A C atom (bonded to 3 H and Si; one of 3 alike) of intact adsorbed SiMe3Cl on pristine cobalt (0001) substrate (coverage 1.19 per nm²) was studied in PBEsol ΔSCF on r2SCAN+rVV10 geometries (remark: its lab check passed, but had no case like this; at best metastable, as a reacted form is lower; the hole is probably overscreened in this small cell), where its C 1s core-level binding energy relative to E$_F$ (calibrated against one experimental peak) equals 284.30 eV.
Within RPBE ΔSCF on r2SCAN+rVV10 geometries, a C atom (bonded to 3 C and Ru; one of 2 alike) of gaseous tricarbonyl(2,3-dimethylbutadiene)ruthenium (Ru(dmbd)(CO)3) (isolated molecule) (remark: its lab check passed, but lacked some of these elements) is found to have an E$_B$(C 1s) (E$_{vac}$ = 0, calibrated to one experimental line) of 290.89 eV and a C 1s CLS relative to C coordinated to 4 H in an isolated CH$_4$ molecule of 0.05 eV.
A C atom (in C7H9Ru; bonded to 3 C and Ru) of the adsorbed product of the step O-H* + Ru(EtCp)(dmpd) → O-Ru(EtCp)* + Hdmpd (dmpd = 2,4-dimethylpentadienyl) on hydroxylated monoclinic HfO$_2$(-111) surface (2.3 terminal OH/nm², 2.3 bridging OH/nm²) (coverage 0.76 per nm²) was studied in HSE06 ΔSCF on r2SCAN+rVV10 geometries (remark: its lab check passed, but had no case like this; the product may have lower forms), where its BE(C 1s) relative to E$_{vac}$ of the surface prior to adsorption (single-line experimental calibration) equals 290.31 eV.
A C atom (in C5H8O2; bonded to 2 C and O) of reacted acetylacetone (enol) (turned into C6H11O2 (with CH3 from the slab, on Si)) on CH$_3$-functionalized α-cristobalite SiO$_2$(101) with 4.9 Si–CH$_3$ sites/nm² (coverage 0.61 per nm²) was studied in r2SCAN ΔSCF on r2SCAN+rVV10 geometries (remark: its lab check passed, but had no case like this; other products may be lower), where its BE(C 1s) relative to E$_{vac}$ of the surface prior to adsorption (single-line experimental calibration) equals 291.07 eV.